Computed values

Formula	Symmetry	System	Functional	Remark	Result	measured
tetragonal LiBSe₂	I4̄2d, no. 122	-	r2SCAN+rVV10	-	calculated band gap 2.3 eV	-
tetragonal Nb₃Os₂Ir₃	P4₂/n, no. 86	-	r²SCAN	-	formation energy -0.4 eV per atom	-
tetragonal FeIr₂Ga₂Al	P4/nmm, no. 129	-	r²SCAN	-	formation energy -0.5 eV per atom	-
tetragonal LaCuOSe	P4/nmm, no. 129	(101) surface plane	r²SCAN	-	surface energy 0.7 J/m²	-
trigonal Li₃Ru₂IrAl₆	P3̄m1, no. 164	(101̄1) surface plane	r²SCAN	-	surface energy 1.3 J/m²	-
rhombohedral Mg₃Be₄P₄H₂	R3̄m, no. 166	-	r²SCAN	-	density 2.28 g/cm³; energy above competing phases 42 meV/atom; cohesive energy 3.43 eV/atom	-
rhombohedral (NH₄)₂CdW₆(S₂)₆S₂Cl₁₂	R3̄, no. 148	-	HSE06+D3	-	calculated band gap 2.5 eV	-
rhombohedral Li₆Bi₇Te₁₄	R3̄, no. 148	(0001) surface plane	r2SCAN+rVV10	-	work function 4.5 eV	-
CaTh(PO4)2	I-4m2	-	r²SCAN	-	volume 13 Å³ per atom	-
monoclinic Ti₈TaW₁₁N₂₀	Pm, no. 6	(101) surface plane	r²SCAN	-	surface energy 2.6 J/m²	-
BiMg2VO6	Pnma	-	HSE06	-	formation energy -2.3 eV per atom	-
tetragonal InPO₄	I4₁/amd, no. 141	-	HSE06	-	calculated least direct gap 5.14 eV; calculated band gap with spin-orbit coupling 5.14 eV	InPO4 (orthorhombic, Cmcm): band gap = 4.5 eV
monoclinic Ti₂TaO₂N	C2/m, no. 12	(010) surface plane	r²SCAN	-	work function 2.9 eV	-
cubic TlMg₁₂Zn₃Se₁₆	I4̄3m, no. 217	-	r²SCAN	the magnetic order is undecided	largest atomic moment 0.18 μB; magnetisation 0.00 T; lead of parallel spins over the best other order -1 meV per magnetic atom	-
trigonal Ta₂N	P3̄m1, no. 164	(011̄1) surface plane	r²SCAN	-	work function 3.8 eV	-
La4Si4O13	P21	(100) surface	r²SCAN	-	ionization energy 4.2 eV	-